Calculated properties

the study of adsorption in HSE06+D4 (starting from r2SCAN's structures) run on (110)-oriented chalcopyrite LiGaTe2 surface finished: H* adsorption energy ΔE_ads (hybrid DFT, HSE06+D4) = 0.79 eV
the study of adsorption in HSE06+D4 (starting from r2SCAN+rVV10's structures) run on (11-20)-oriented LN-type ZnSnO3 surface (remark: at this coverage) finished: H* adsorption energy ΔE_ads (hybrid DFT, HSE06+D4) = -0.85 eV
the study of adsorption in HSE06+D4 (starting from r2SCAN's structures) run on (021)-oriented BaAs2O6 surface (C2/c, #15) finished: H* adsorption energy ΔE_ads (hybrid DFT, HSE06+D4) = -0.356 eV
the study of adsorption in HSE06+D4 (starting from r2SCAN's structures) run on (100)-oriented Y3ZnN surface (Pm-3m, #221) finished: H* adsorption energy ΔE_ads (hybrid DFT, HSE06+D4) = -0.98 eV
the study of adsorption in HSE06+D4 (starting from r2SCAN's structures) run on (110)-oriented Y3GaO6 surface (Cmc21, #36) (remark: at this coverage) finished: H* adsorption energy ΔE_ads (hybrid DFT, HSE06+D4) = 1.063 eV
the study of adsorption in HSE06+D4 (starting from r2SCAN+rVV10's structures) run on (10-10)-oriented CaGa2P2 surface (P63/mmc, #194) finished: H* adsorption energy ΔE_ads (hybrid DFT, HSE06+D4) = -0.73 eV
the study of adsorption in HSE06+D4 (starting from r2SCAN's structures) run on (001)-oriented ordered Hf0.5Zr4.5In surface (P4/mmm, #123) finished: H* adsorption energy ΔE_ads (hybrid DFT, HSE06+D4) = -1.16 eV, OH adsorption energy (HSE06+D4) = -2.17 eV, ΔΔE_ads(H − OH) with the D4-corrected HSE06 hybrid functional = 1.01 eV
the study of adsorption in HSE06+D4 (starting from r2SCAN+rVV10's structures) run on (010)-oriented ordered Sb2Te1.5S1.5 surface (Pmc21, #26) finished: H* adsorption energy ΔE_ads (hybrid DFT, HSE06+D4) = 0.36 eV